Computed values

When HfTa2Nb3C6 (P4/mmm) is calculated with r2SCAN, the lattice constant a is 3.184 Å, the lattice constant c is 13.47 Å, the density is 10.84 g/cm³ and the mean distance to the nearest neighbour is 2.233 Å.
When ordered Sn0.5Ge0.4Si0.1 (Imm2) (under 2 GPa) is calculated with PBEsol, the density of states within about 0.2 eV of the Fermi level is 0.085 states/eV per atom.